SbScSe2Te, sheet / HSE06 / calculated smallest valence-to-conduction band gap at the same k-point 1.064 eV
anatase O2Ti, uniaxial ε_[001] = +2.4%, ε⊥ = 0 / GFN1-xTB (tight binding) / strain energy 2.190 meV atom⁻¹ / σ (uniaxial, tension positive) 2.804 GPa